First-principles data

1. In2Ga3As4Sb [Cm]: GFN1-xTB (tight binding) min. optical phonon freq. at Γ (imag. as negative) 22.96 cm-1
2. MgCu2SiTe3Se [Cm]: HISS+SOC min. optical phonon freq. at Γ (imag. as negative) 55.65 cm-1
3. Hf2KN3 [P-3m1]: PET-OMat-S (machine-learned potential) min. optical phonon freq. at Γ (imag. as negative) 63.01 cm-1, average lattice thermal conductivity at 300 K 13.77 W/m-K, 300 K lattice thermal conductivity (LTC) transverse to the c axis 18.64 W/m-K, c-axis κ_lat at 300 K 4.024 W/m-K, κl,avg (300 K, no isotope scattering) 14.10 W/m-K
4. CaBa [Cmmm]: WC min. optical phonon freq. at Γ (imag. as negative) 63.35 cm-1
5. In2SSe2 [R-3m]: DFT (LDA) min. optical phonon freq. at Γ (imag. as negative) -101.5 cm-1
6. PtSr2H4 [I4/mmm]: DFT-r2SCAN min. optical phonon freq. at Γ (imag. as negative) 83.50 cm-1
7. Ga2In3N4As [R3m], [0001] axis strained uniaxially by +2.25%: PET-OMAD-S (machine-learned potential) min. optical phonon freq. at Γ (imag. as negative) 43.84 cm-1
8. KBSiS4 [I-4]: DFT-PBEsol min. optical phonon freq. at Γ (imag. as negative) 70.24 cm-1, average electronic part of the relative permittivity 4.987, directionally averaged long-wavelength refractive index 2.233, signed birefringence (nε − nω) -0.059